Calculated properties

Formula, Space group, System, Functional, Remark, Result
amorphous In-Ga-Zn oxide (In:Ga:Zn = 2:1:1), -, "O atom (bonded to 3 In and 1 Zn; 2.81 Å from the defect) at an O vacancy holding two H (charge +2; as one H on metal and a hydroxyl; the missing O was bonded to 2 In and 2 Zn; nearest metals Zn at 1.9 Å, In at 2.2 Å, In at 2.2 Å, Zn at 2.6 Å and Zn at 3.5 Å)", DFT-r2SCAN, such values missed their lab check; a learned potential made the glass, ¹⁷O quadrupolar coupling constant C_Q -1.22 MHz; ηQ 0.41
bare amorphous HfO2, -, "etch step HF(g) → F (on 1 Hf) + H (on 1 O) (HF splitting its H-F bond, starting over Hf and O), 1.19 nm² cell", r2SCAN+rVV10, one patch of a glass that a learned potential made, ZPE correction to the adsorption energy before reaction 0.07 eV; ZPE correction to the reaction energy (separated reactants → product) 0.11 eV
β-Si3N4(0001) surface with 6.0 NH2 and 6.0 NH groups per nm², -, "C atom (in CH3AlCl; bonded to 3 H and Al) of the adsorbed product of the step N-H* + AlMe2Cl → N-AlMeCl* + CH4, surface concentration Γ = 0.67 nm⁻²", HSE06 ΔSCF on r2SCAN+rVV10 geometries, not checked against measurements; the product may have lower forms, ΔEB(C 1s) relative to gaseous Me2AlCl (reference C bound to 3 H and Al) -2.58 eV
Ta substituting for Al at the 180° domain wall on (21-30) in wurtzite AlN, -, "kinked IDB*, kink spacing 2½ cells, migrating by kink motion, charge state +2, one defect per 82 Å² of wall", LDA on r2SCAN+rVV10 geometries, "not checked against measurements; uncorrected for its images' field, which can attract the wall", "activation energy for the domain wall to step through the defect (easier direction) 0.633 eV; Eb (wall step through the defect, harder direction) 0.635 eV; overall DW propagation barrier across the defect site (easier direction) 1.082 eV; ΔE_barrier for the DW to pass the defect, overall, harder direction 1.115 eV"
B-Ta2O5, C2/c, Ag on Ta's site, DFT-HSE06, a further charge may be stable, lower end of the stable charge-state range -4 e
interstitial B at the Σ5(310)[001] STGB in CsCl-type NiAl, -, 1.29 solute atoms/nm², DFT-r2SCAN, not checked against measurements, minimum E_seg with respect to an equivalent bulk NiAl site (negative if bound) -3.61 eV
"thermal ALD Co on Co(0001), pulse sequence CoCl2 → O2 → NH3", -, "doses: 10 Pa for 2 s then 100 Pa for 10 s then 100 Pa for 10 s, with 5 s purges", a mean-field microkinetic model on rev-vdW-DF2 (worse than guessing on published processes), "this model missed its lab check; growth may be false or begin too cold, as the functionals may put it too far downhill; may miss an oxide, with no Hubbard U; whether it grows is reversed if a metal atom can join or leave the film with one halogen; by-products leave only because the model's crowding weakens their binding; self-limited growth", net Co gain per ALD cycle at a substrate temperature of 300 °C 1.4 atoms/nm²
Ru, "P6_3/mmc, hexagonal", substitutional Co solute on the Ru site at a coherent (10-12) twin boundary, RPBE on r2SCAN geometries, not checked against measurements; this method finds another magnetic state, segregation energy at the smaller site in the fault plane (negative = bound) -0.417 eV
gaseous InF2, -, name: indium difluoride, ωB97X-D3(BJ), -, net Hirshfeld charge on the In atom 0.71 e; Hirshfeld charge on each F atom -0.35 e; Hirshfeld spin population on the In atom 0.76; spin population (Hirshfeld) of each fluorine atom 0.12
H-decorated N_Si near the (001) Si–Al2O3 interface, -, "d = 3.5 Å into Si, interface 1: upper Si(001)/Al2O3", TASK, one site in one model; one charge is only metastable; the passivant doesn't stay bonded at the defect; the same calculation in HSE06 missed its lab check, +1/0 trap level above the silicon valence band edge -0.73 eV; 0/-1 trap level above the silicon valence band edge 1.42 eV; 0/-2 trap level above the silicon valence band edge 1.22 eV
amorphous In-Zn oxide (In:Zn = 5:1), -, hydroxyl's O at interstitial H (charge +1), HSE06 on r2SCAN geometries, such values missed their lab check; a learned potential made the glass, "mean absolute nuclear quadrupole coupling constant C_Q of oxygen-17 across 8 sites 4.87 MHz; smallest absolute ¹⁷O quadrupole coupling constant C_Q among 8 sites 4.15 MHz; unsigned ¹⁷O QCC (C_Q), max. over 8 sites 6.60 MHz; 1σ dispersion in the magnitude of C_Q (e²qQ/h) for ¹⁷O over 8 sites 0.85 MHz"
gas-phase ion-pair formation e⁻ + dmp → (CH3)2NCH2CH2CH⁺ (rearranged) + H⁻ + e⁻, -, parent molecule: 3-dimethylaminopropyl radical, PBE0-D3(BJ)//ωB97X-D3(BJ), not checked against measurements, 0 K thermochemical threshold energy 8.40 eV
5-fold site on the ScF3(100) surface, -, "reaction ScBr2* + F* + SiBr4(g) → ScBr3* + SiFBr3(g) at a top Sc atom (originally bonded to 5 F), periodic surface cell, 1.62 nm² in area", r2SCAN+rVV10, not checked against measurements; a state may be metastable, energy change on ligand uptake 0.03 eV
anatase TiO2(001) surface hydroxylated with 4.7 singly coordinated (terminal) OH per nm², -, "reaction O-H* + Ti(OiPr)4 → O-Ti(OiPr)3* + iPrOH (first ligand exchange), slab model with a 1.28 nm² lateral cell", r2SCAN+rVV10, not checked against measurements, "adsorption energy prior to reaction, negative for binding -1.58 eV; reaction energy after desorption of the gaseous product, relative to the separated reactants -0.55 eV; energy of reaction from isolated reactants to isolated products, at the best site identified -1.26 eV; reaction energy ΔE, separated reactants → adsorbed products (before desorption) -1.48 eV; desorption energy of the volatile product 0.92 eV"
I3Rh, "C2/m, monoclinic", -, rev-vdW-DF2, -, "phonon cutoff frequency ν_max, excluding LO–TO splitting 210 cm-1; zero-point vibrational energy 0.022 eV per atom; vibrational contribution to the molar entropy at 298 K, per mole of formula units 174.1 J/(mol K)"
NaCl-type MgO with 6 Be substituted for Mg per 16 formula units, -, "single SQS cell clamped at its stress-free shape and volume, P1 space group, pseudocubic setting with a ≤ b ≤ c, one domain, T = 0 K", DFT (LDA), "the same calculation in r2SCAN+rVV10 missed its lab check; the rock-salt cell is probably only metastable; the rock-salt cell is far from its ideal form; r2SCAN+rVV10 misses the rise in permittivity seen in real (Be,Mg)O films", average static dielectric constant 11.0; a-axis static dielectric constant 13.8; static dielectric constant along b 9.18; zero-frequency relative permittivity for E ∥ c 10.2